When Pt substituting for Ag (next to 4 Ag and 8 Au) in Au2Ag3 (I4/mmm) (1 in 15) is calculated with r²SCAN, the lattice parameter along the a axis is 2.892 Å, the cell length c is 20.62 Å, the ⟨d<sub>NN</sub>⟩ (dopant site, 12-fold coordination) is 2.882 Å and the change in cell volume per atom is -0.512 %.
When Gd substituting for La in MgLaSi2 (I41/amd) (1 in 8) is calculated with GGA-PBEsol, the lattice parameter along the a axis is 4.260 Å, the cell length c is 36.71 Å, the ⟨d<sub>NN</sub>⟩ (dopant site, 14-fold coordination) is 3.292 Å and the change in cell volume per atom is -0.842 %.
We ran r²SCAN on an arsenic-on-germanium substitution in hexagonal LaAuGe (#187) (1/12 substitution) and found that its lattice parameter along the a axis is 4.437 Å, its cell length c is 4.246 Å, its ⟨d<sub>NN</sub>⟩ (dopant site, 3-fold coordination) is 2.614 Å and its change in cell volume per atom is -0.082 %.
When Sr2HgO2Br2 (C2/m) is calculated with HSE, the lattice parameter along the a axis is 12.01 Å, the b lattice parameter is 4.050 Å and the cell length c is 8.142 Å.
We ran r²SCAN on a silver-on-palladium substitution in trigonal Co<sub>5</sub>Pd (#164) (25% Ag substitution) and found that its lattice parameter along the a axis is 2.553 Å, its cell length c is 24.72 Å, its ⟨d<sub>NN</sub>⟩ (dopant site, 12-fold coordination) is 2.711 Å and its change in cell volume per atom is 0.714 %.
We ran r²SCAN on tetragonal CoPt<sub>2</sub>Al (#123) (remark: doubtful: the run may have ended in a false, metastable or unconverged electronic or spin state) and found that its lattice parameter along the a axis is 3.918 Å and its cell length c is 3.604 Å.
When monoclinic Hf<sub>4</sub>S<sub>5</sub>Te<sub>3</sub> (#6) is calculated with rVV10, the lattice parameter along the a axis is 6.541 Å, the b lattice parameter is 3.793 Å and the cell length c is 12.76 Å.
We ran HSE on monoclinic Hg<sub>3</sub>ZnS<sub>4</sub> (#8) and found that its lattice parameter along the a axis is 13.60 Å, its b lattice parameter is 4.086 Å, its cell length c is 7.105 Å, its mass per unit volume is 6.787 g/cc, its average distance from each atom to its closest neighbor is 2.457 Å and its interaxial angle β in the conventional cell is 99.77 degrees.
We ran r²SCAN on cubic ScRhPtZn (#216) and found that its lattice parameter along the a axis is 6.250 Å.
We ran HSE on a manganese-on-gallium substitution in hexagonal YGaO<sub>3</sub> (#185) (1/6 substitution) and found that its lattice parameter along the a axis is 6.062 Å, its cell length c is 11.56 Å, its ⟨d<sub>NN</sub>⟩ (dopant site, 5-fold coordination) is 1.988 Å and its change in cell volume per atom is 0.133 %.
We ran r²SCAN on an iodine-on-selenium substitution (next to 4 Cd) in rhombohedral Cd<sub>2</sub>ZnS<sub>2</sub>Se (#146) (1/4 substitution) and found that its lattice parameter along the a axis is 7.148 Å, its cell length c is 20.48 Å, its ⟨d<sub>NN</sub>⟩ (dopant site, 4-fold coordination) is 2.972 Å and its change in cell volume per atom is 3.399 %.
We ran r²SCAN on a platinum-on-calcium substitution in lime (CaO) (1/16 substitution) and found that its lattice parameter along the a axis is 4.777 Å, its ⟨d<sub>NN</sub>⟩ (dopant site, 6-fold coordination) is 2.411 Å and its change in cell volume per atom is -1.138 %.
When ScHf2Co4Si4 (C2/m) is calculated with r²SCAN, the lattice parameter along the a axis is 7.456 Å, the b lattice parameter is 12.52 Å and the cell length c is 3.751 Å.
When a tantalum-on-germanium substitution in α-PbO2-type GeO<sub>2</sub> (#60) (6.25% Ta substitution) is calculated with r²SCAN, the lattice parameter along the a axis is 4.371 Å, the b lattice parameter is 5.369 Å, the cell length c is 4.816 Å, the ⟨d<sub>NN</sub>⟩ (dopant site, 6-fold coordination) is 1.981 Å and the change in cell volume per atom is 3.203 %.
When a tungsten-on-tantalum substitution in rhombohedral Ta<sub>2</sub>CrMn<sub>3</sub> (#166) (1/8 substitution) is calculated with r²SCAN (remark: doubtful), the lattice parameter along the a axis is 4.959 Å, the cell length c is 11.63 Å, the ⟨d<sub>NN</sub>⟩ (dopant site, 16-fold coordination) is 2.887 Å and the change in cell volume per atom is -0.648 %.
When B2AsP (P-4m2) is calculated with r²SCAN, the lattice parameter along the a axis is 3.292 Å and the cell length c is 4.663 Å.
When Ti4CO (I41md) is calculated with r²SCAN, the lattice parameter along the a axis is 7.035 Å, the cell length c is 6.111 Å, the mass per unit volume is 4.821 g/cc, the average distance from each atom to its closest neighbor is 2.076 Å and the minimum atomic pair distance r<sub>min</sub> is 2.063 Å.
When BaPdAgSb2 (P4/nmm) is calculated with r²SCAN, the lattice parameter along the a axis is 4.810 Å and the cell length c is 11.13 Å.
We ran r²SCAN on tetragonal Mg<sub>4</sub>Ag<sub>5</sub>Bi (#123) and found that its lattice parameter along the a axis is 3.369 Å.
We ran r²SCAN on monoclinic Cu<sub>2</sub>HgSnSe<sub>2</sub>Te<sub>2</sub> (#5) and found that its lattice parameter along the a axis is 13.32 Å, its b lattice parameter is 6.064 Å, its cell length c is 6.054 Å and its interaxial angle β in the conventional cell is 116.4 degrees.
We ran r²SCAN on ScPd12Sn3 (P4/mmm) and found that its lattice parameter along the a axis is 4.006 Å and its cell length c is 15.97 Å.
We ran r²SCAN on an antimony-on-sulfur substitution (site 2 of 3) in orthorhombic LaS<sub>2</sub> (#62) (1/32 substitution) and found that its lattice parameter along the a axis is 8.213 Å, its b lattice parameter is 16.59 Å, its cell length c is 4.138 Å, its average distance from the impurity site to its closest neighbour is 2.448 Å and its change in cell volume per atom is 0.675 %.
We ran r²SCAN on tetragonal Au<sub>2</sub>Cu (#139) (remark: doubtful: the k-mesh, or the interpolation on it, may be too coarse) and found that its lattice parameter along the a axis is 2.914 Å and its cell length c is 10.98 Å.
We ran r²SCAN on a zinc-on-aluminum substitution in cubic IrCuAl<sub>2</sub> (#225) (1/16 substitution) and found that its lattice parameter along the a axis is 5.971 Å, its ⟨d<sub>NN</sub>⟩ (dopant site, 8-fold coordination) is 2.597 Å and its change in cell volume per atom is -0.014 %.